amorphous In-Ga-Zn oxide (In:Ga:Zn = 2:2:1), O atom (bonded to 2 Ga and 1 Zn at 1.83 to 2.02 Å), defect-free, quenched sample 1 by r²SCAN with semicore states (remark: such values missed their lab check; a learned potential made the glass) → nuclear quadrupole coupling constant C_Q of ¹⁷O 4.59 MHz
amorphous In-Ga oxide (In:Ga = 1:1), O atom (bonded to 1 In and 2 Ga; 3.08 Å from the defect) at an O vacancy (charge 0; the missing O was bonded to 2 In and 1 Ga; nearest metals In at 1.6 Å, In at 1.8 Å, Ga at 2.2 Å, Ga at 3.6 Å and Ga at 3.7 Å) by r2SCAN (remark: such values missed their lab check; a learned potential made the glass) → nuclear quadrupole coupling constant C_Q of ¹⁷O 6.38 MHz, η (EFG) 0.22
amorphous oxide with a metal composition of In:Ga:Zn = 3:2:1, O atom (bonded to 2 In and 1 Ga at 1.84 to 2.18 Å), defect-free, quenched sample 2 by r2SCAN (remark: such values missed their lab check; a learned potential made the glass) → nuclear quadrupole coupling constant C_Q of ¹⁷O 6.45 MHz, η (EFG) 0.41
amorphous oxide with a metal composition of In:Ga:Zn = 2:1:2, O atom (bonded to 2 In and 1 Zn at 1.99 to 2.14 Å), defect-free, quenched sample 4 by r2SCAN (remark: such values missed their lab check; a learned potential made the glass; the sign means little, as η is near 1) → nuclear quadrupole coupling constant C_Q of ¹⁷O -5.37 MHz, η (EFG) 0.93